crystal	system	functional	remark	net Hf gain per ALD cycle at a substrate temperature of 400 °C [atoms/nm²]	net Si gain per ALD cycle at a substrate temperature of 400 °C [atoms/nm²]
thermal ALD of HfSi films on a (210)-oriented, Si-terminated HfSi substrate (b < c < a) by successive exposures to HfCl4 and SiH4	doses: 10 Pa for 2 s then 100 Pa for 10 s, with 5 s purges	a mean-field microkinetic model on r2SCAN+rVV10//rev-vdW-DF2 (worse than guessing on published processes)	this model missed its lab check; no growth of HfSi; that may be false, as this functional puts deposition too far uphill	0.00	0.00